First-principles data

InGaZnO4 (amorphous, quench rate = 270 K/ps), O atom (of a hydroxyl; neighbours Zn at 1.86 Å (which has 3 O), Zn at 1.96 Å (5 O); H at 0.983 Å; 0.98 Å from the defect) at interstitial H (charge +1; as a hydroxyl; nearest metals Zn at 2.3 Å, Zn at 2.4 Å, Ga at 2.5 Å, Ga at 2.8 Å and In at 3.2 Å) / DFT (r2SCAN) (remark: not checked against measurements; a learned potential made the glass; without the cell's charged background, about 0.2 eV higher per unit of positive charge; with the core hole its sign may differ) / initial-state ΔBE(O 1s) vs. the O mean in the defect-free film 0.45 eV / initial-state chemical shift of the O 1s XPS binding energy from the same atom's defect-free value 1.13 eV
amorphous indium gallium zinc oxide with an atomic ratio of In:Ga:Zn = 1:3:6, O atom (bonded to 1 In and 3 Zn; 3.27 Å from the defect) at an O vacancy holding one H (charge -1; as H on metal; the missing O was bonded to 2 Ga and 2 Zn; nearest metals Ga at 1.3 Å, Zn at 1.8 Å, Zn at 2.0 Å, Zn at 3.1 Å and Ga at 3.6 Å) / DFT (r2SCAN) (remark: not checked against measurements; a learned potential made the glass; metals trap two of the electrons, and in HSE06 such forms are almost never as stable as charge +1; includes a lasting rearrangement of the glass; without the cell's charged background, about 0.2 eV higher per unit of positive charge; with the core hole its sign may differ) / initial-state ΔBE(O 1s) vs. the O mean in the defect-free film 0.55 eV / initial-state chemical shift of the O 1s XPS binding energy from the same atom's defect-free value -0.17 eV
amorphous In-Ga-Zn oxide (In:Ga:Zn = 1:3:2), O atom (bonded to 2 Ga and 1 Zn; 3.52 Å from the defect) at an O vacancy holding one H (charge +1; as H on metal; the missing O was bonded to 1 In, 1 Ga and 1 Zn; nearest metals Zn at 1.8 Å, In at 2.2 Å, Ga at 2.7 Å, Zn at 3.3 Å and Zn at 3.7 Å) / DFT (r2SCAN) (remark: not checked against measurements; a learned potential made the glass; without the cell's charged background, about 0.2 eV higher per unit of positive charge; with the core hole its sign may differ) / initial-state ΔBE(O 1s) vs. the O mean in the defect-free film -0.09 eV / initial-state chemical shift of the O 1s XPS binding energy from the same atom's defect-free value 0.03 eV
amorphous indium gallium zinc oxide with an atomic ratio of In:Ga:Zn = 2:1:1, O atom (bonded to 2 In and 1 Ga; 1.73 Å from the defect) at interstitial H (charge +1; as a hydroxyl; nearest metals Zn at 2.5 Å, In at 2.5 Å, In at 2.6 Å, Ga at 2.7 Å and In at 3.1 Å) / DFT (r2SCAN) (remark: not checked against measurements; a learned potential made the glass; without the cell's charged background, about 0.2 eV higher per unit of positive charge; with the core hole its sign may differ) / initial-state ΔBE(O 1s) vs. the O mean in the defect-free film 0.25 eV / initial-state chemical shift of the O 1s XPS binding energy from the same atom's defect-free value 0.44 eV